Computed values

formula & space group & system & theory & remark & result \\
\hline
LiCaGe$_2$ & #62 & after r2SCAN structural relaxation, unit cell with b < a < c & HSE06 & - & ballistic-limit conductance per cross-sectional area, current crossing the (111) plane 0.318 ×10¹⁵ S/m² \\
Al(N(CH3)2)2(CH3) adsorbed on Al-terminated Al3Ti(110) & - & - & RPBE//rev-vdW-DF2 & the same calculation in rev-vdW-DF2 missed its lab check on binding energies & harmonic-oscillator adsorption free energy at 10 Pa, 200 °C 0.55 eV; harmonic-oscillator adsorption free energy at 10 Pa, 300 °C 0.88 eV; harmonic-oscillator adsorption free energy at 10 Pa, 400 °C 1.21 eV \\
Ru(0001) (clean surface) & - & Hf atom (bonded to 4 Cl, and to 2 Ru of the surface) of intact adsorbed HfCl4, adsorption density 0.99 nm⁻² & r2SCAN ΔSCF on r2SCAN+rVV10 geometries & its lab check passed, but had no case like this; its calibration, in a metal, may not carry over; less sure for a transition metal in a compound & hafnium 4f7/2 electron binding energy below the Fermi level after calibration against a single experimental peak 15.57 eV \\
slab model of the orthorhombic Pca21 HfO$_2$ (101) surface (free-standing, 8 cation layers) & - & polar axis along c, under -1.5% biaxial strain, 1 OH⁻ adsorbed on the positive surface and 1 H⁺ on the negative surface per 35 Å² cell & r2SCAN+rVV10 & not checked against measurements & effective co-ordination number of cation layer 1, counting inwards from the face with positive bound polarisation charge 5.3; effective co-ordination number of cation layer 2, counting inwards from the face with positive bound polarisation charge 6.8; effective co-ordination number of cation layer 3, counting inwards from the face with positive bound polarisation charge 6.8; effective co-ordination number of cation layer 4, counting inwards from the face with positive bound polarisation charge 6.7; effective co-ordination number of cation layer 5, counting inwards from the face with positive bound polarisation charge 6.8; effective co-ordination number of cation layer 6, counting inwards from the face with positive bound polarisation charge 6.8 \\